We ran LDA on K₂MgZnF₆ (Fm3̄m) and found that its KMgF₃–KZnF₃ mixing energy (Pm3̄m endmembers as reference) is 6.704 meV atom⁻¹.